Simulation summary

crystal; space group; system; method; result
rhombohedral S8TaZr3; R-3m; 2D form, 1 ML; r2SCAN+D3(BJ)-ATM; DOS within ~0.2 eV of E_F 0.405 states/eV per atom
Ag2Pt3; -; film, in (0001) orientation,, thickness ≈ 12 Å, Cu substituted for the outermost Pt; rev-vdW-DF2; DOS within ~0.2 eV of E_F 0.338 states/eV per atom
orthorhombic Al6Co5Ir; Cmmm; (010) slab, d_slab = 6.1 Å; HISS; DOS within ~0.2 eV of E_F 0.247 states/eV per atom
tetragonal NiSiZr; P4/nmm; (001) slab, d_slab = 12.7 Å; TM; DOS within ~0.2 eV of E_F 0.564 states/eV per atom
Hf2InZn; -; film, in (110) orientation,, thickness ≈ 8 Å, Mg substituted for the outermost In; PBEsol; DOS within ~0.2 eV of E_F 0.984 states/eV per atom
tetragonal Rh2ScSi; I4/mmm; (100) slab, d_slab = 6.2 Å; r2SCAN; DOS within ~0.2 eV of E_F 0.782 states/eV per atom
Hf6CoPd2; Amm2; (010) surface, 13.7 Å film; PBEsol; DOS within ~0.2 eV of E_F 0.948 states/eV per atom
tetragonal PdPt2; I4/mmm; -; MS-B86bl; "DOS within ~0.2 eV of E_F 1.826 states/eV per atom; avg. Fermi velocity v_F 3.501 10⁵ m/s"